compound  theory  remark  migration barrier of the pair of substitutional Pt and a vacancy on Cu sites (along [1-10]) [eV]  migration barrier of the pair of substitutional Pt and a vacancy on Cu sites (along [11-2]) [eV]
Pt diffusion along the Σ3(111)[1-10] symmetric tilt GB in fcc Cu  RPBE  the same calculation in r2SCAN missed its lab check  1.00  1.00